First-principles data

The complex formed by niobium at the zirconium position and yttrium at the zirconium position in monoclinic ZrO2 was studied in DFT-HSE06, where its (0/+1) level relative to the valence band maximum equals 0.33 eV, its (0/+1) level's depth below the conduction band minimum equals 4.88 eV, its (−1/0) level relative to the valence band maximum equals 4.02 eV, its (−1/0) level's depth below the conduction band minimum equals 1.19 eV, its (−2/−1) level relative to the valence band maximum equals 4.62 eV and its (−2/−1) level's depth below the conduction band minimum equals 0.58 eV. Within DFT-r2SCAN, the tetragonal RuSrO4(101) surface (I41/a) (O-terminated, with O, Ru and O beneath) is found to have a sphere-integrated magnetisation of the outermost ruthenium atoms of 0.73 μB. Within r2SCAN+rVV10, the monoclinic LiO8(001) surface (P2/m) (terminated by 2 O, with 2 O beneath and, on the other side, terminated by 2 O, with Li beneath) is found to have a mean tensile surface stress τ (in-plane average) of 0.4 N/m. Within r2SCAN+rVV10, TiHTeI (R3m) is found to have a calculated single-layer band gap of 1.40 eV and a calculated Eg,dir (monolayer) of 1.62 eV.